Formula  Space group  Case  Method  Remark  Result
NbCrS4  P-6m2  neutral missing sulfur atom (next to 3 Cr), 24-atom supercell, referenced to the pure elements  SevenNet-l3i5 (machine-learned potential)  doubtful: it includes the strain energy of another functional's geometry  formation enthalpy 0.06 eV
Cd2BaSb2  P-3m1  neutral missing antimony atom, 30-atom supercell, referenced to the pure elements  PET-OMat-S (machine-learned potential)  -  formation enthalpy 1.65 eV
ZrBaO3  I4/mcm  neutral missing barium atom, supercell size: 30 atoms  PBE+rVV10L  doubtful: the moment doesn't fit the electron count, so bands are partly filled on this k-mesh  net μ_spin per cell 1.824 μB; highest spin moment of any atom 0.113 μB
ZnCdMg2O4  R3m  (11-20)-oriented surface, 4.7-Å-thick slab  PBE+D3(BJ)  -  conduction band minimum below the vacuum level 3.88 eV